Formula & Space group & Theory & Remark & Sr3TaN3–Ba3TaN3 mixing energy (Cmcm endmembers as reference) [meV per atom] \\
\hline
Ba3Sr3Ta2N6 & Pm & SG4 & doubtful: it includes the strain energy of another functional's geometry & 17.74 \\
Ba5SrTa2N6 & Amm2 & PET-MAD-S 1.6+D3(BJ) (machine-learned potential) & doubtful: the cell and its end members may not have kept one structure & 17.31 \\